DFT results

near-interface O vacancy with incorporated N in the Si$_{4}$O$_{5}$N$_{2}$/Si(001) stack, 0.3 Å into the a-Si$_{4}$O$_{5}$N$_{2}$ from interface 1 by DFT (r2SCAN) (remark: one site in one model; the same calculation in HSE06 missed its lab check) → (0/-1) charge transition level above the Si VBM 0.00 eV
interstitial Cu near the interface of SiO2 on Si(001) (model 2), 2.7 Å into the Si from interface 1, bonded to 1 O + 6 Si at charge +1, bonded to 1 O + 1 Si at charge -1 by HISS (remark: one site in one model; includes a wider rearrangement of the stack; its depth differs with its charge) → (+1/-1) charge transition level above the Si VBM 1.12 eV